Calculated properties

## Sc$_3$SnO (Pm$\bar{3}$m), hydrogen replacing oxygen, 1-in-8 replacement
OFR2 results
density of electronic states g(E) within roughly 0.4 eV on either side of the Fermi level: 0.887 states/eV per atom

## NbCr$_2$Pd$_9$ (P4/mmm), neutral palladium on the niobium site, 48-atom host supercell, chemical potentials taken from the elemental phases
r2SCAN results
formation energy E$_f$: 1.81 eV

## NbNiSi$_2$ (P4/nmm), (100) face, 3.5 Å thin film
HSE06 results
remark: doubtful
density of electronic states g(E) within roughly 0.2 eV on either side of the Fermi level: 0.268 states/eV per atom

## Zn$_6$S$_2$Se$_3$Te (Cm), neutral sulfur-site vacancy (site 1 of 2), 36-atom host supercell
DD-PBE0 results
computed largest gap near E$_F$: 2.252 eV
computed energy gap between occupied and unoccupied states: 2.252 eV

## HfNb$_2$N (P4/nmm)
PET-MAD-S 1.6 (machine-learned potential) results
remark: without LO-TO splitting
highest optical phonon frequency at Γ: 548 cm⁻¹

## InGaZnO$_4$ (R3m), calcium replacing indium, 1-in-4 replacement
PBEsol results
total spin moment per cell: 0.999 Bohr magnetons
maximum atom-resolved spin moment: 0.068 Bohr magnetons

## KIrF$_6$ (R$\bar{3}$m), (11$\bar{2}$0) face, 7.6 Å thin film
LDA results
remark: doubtful: it includes the strain energy of another functional's geometry
surface energy σ: 0.20 J/m2

## FeCo$_2$NiSe$_6$ (R3), neutral nickel on the cobalt site (site 1 of 2), 30-atom host supercell
TM results
density of electronic states g(E) within roughly 0.4 eV on either side of the Fermi level: 0.640 states/eV per atom

## ordered In$_{0.5}$Al$_{0.5}$As$_{0.5}$Sb$_{0.5}$ (Pmn2$_1$), neutral indium-site vacancy, 32-atom host supercell
r2SCAN results
remark: doubtful
total spin moment per cell: 0.380 Bohr magnetons
maximum atom-resolved spin moment: 0.260 Bohr magnetons

## Li2ZrF6 (P-31m), (10-10) surface, 12.9 Å film
HSE06 results
IP: 10.44 eV

## LiNbIrAl (F-43m), (110) surface, 10.8 Å film
PBEsol results
workfunction: 3.79 eV

## CuAl2-type FeGe$_2$, indium replacing germanium, 1-in-16 replacement
PBEsol results
density of electronic states g(E) within roughly 0.4 eV on either side of the Fermi level: 0.549 states/eV per atom
spin polarization around the Fermi energy: -30.00 %
maximum atom-resolved spin moment: 1.243 Bohr magnetons

## Pt4Cu2Al9 (P-1), Li substituting for Cu, 1 in 4
r2SCAN results
substitution energy E$_{sub}$: 0.67 eV

## AlB2-type TiB$_2$ (P6/mmm)
HSE06 results
density of electronic states g(E) within roughly 0.4 eV on either side of the Fermi level: 0.114 states/eV per atom

## Y2RuCo (Fm-3m), (110) surface, 7.1 Å film
PBEsol results
⟨d$_{NN}$⟩: 2.800 Å
film thickness (nucleus to nucleus): 4.815 Å
minimum interatomic distance: 2.702 Å

## Ti$_6$TlSnC$_2$ (Fm$\bar{3}$m)
vdW-DF-cx results
bulk modulus: 157 GPa

## NiAsO$_2$ (P1), neutral oxygen-site vacancy (site 1 of 4), 32-atom host supercell
PBEsol results
remark: not the ground state
density of electronic states g(E) within roughly 0.4 eV on either side of the Fermi level: 0.448 states/eV per atom
spin polarization around the Fermi energy: -17.83 %
total spin moment per cell: 3.972 Bohr magnetons
maximum atom-resolved spin moment: 0.970 Bohr magnetons

## Sc$_2$VAlO$_6$ (R3), silicon replacing aluminum, 1-in-4 replacement
optPBE-vdW results
total spin moment per cell: 9 Bohr magnetons
maximum atom-resolved spin moment: 1.929 Bohr magnetons

## MgPt$_2$Si$_2$ (C2/m), neutral platinum on the magnesium site, 30-atom host supercell
HSE06 results
density of electronic states g(E) within roughly 0.4 eV on either side of the Fermi level: 0.238 states/eV per atom

## BiSbAs$_2$ (Pm)
HSE06 results
density of electronic states g(E) within roughly 0.4 eV on either side of the Fermi level: 0.102 states/eV per atom

## MgAs$_2$O$_6$ (P$\bar{3}$1m), neutral oxygen-site vacancy, 27-atom host supercell, chemical potentials taken from the elemental phases
r2SCAN results
formation energy E$_f$: 4.20 eV

## TaNbC2 (P-6m2), Cr substituting for Nb, 1 in 8
HSE06 results
density of electronic states g(E) within roughly 0.4 eV on either side of the Fermi level: 0.279 states/eV per atom
spin polarization around the Fermi energy: 5.95 %
maximum atom-resolved spin moment: 2.933 Bohr magnetons

## K$_2$PdF$_6$ (P$\bar{3}$m1), neutral potassium-site vacancy, 27-atom host supercell
r2SCAN results
mean outward NN displacement Δr around the defect: 0.055 Å
maximum atomic displacement in the host lattice: 0.134 Å

## RuCo2Ni2 (C2/m), (100) surface, 7.2 Å film
optPBE-vdW results
magnetic moment: 0.88 μ_B/atom